Calculations on Sb on the S site in MnS in R-3m, no. 166 (1 in 14) with DFT-PBEsol (remark: doubtful) yield a change in volume per atom of -0.141 %.

With DFT-PBEsol, we obtain for N substituting for O (site 1 of 3) in Pb2ZrTiO6 in I4mm (16.7% N) a change in volume per atom of 1.574 %.